CsAl2F7 (Pmma, No. 51) / r2SCAN+rVV10 / bulk elastic modulus: 61 GPa
SrPd2Hg (P63/mmc, No. 194), spin polarization neglected / r²SCAN / bulk elastic modulus: 45 GPa
HfNi2ZnAl4 (I4/mmm, No. 139) / r²SCAN / bulk elastic modulus: 133 GPa
Rh3Sn (P63/mmc, No. 194) / GGA-PBE / bulk elastic modulus: 202 GPa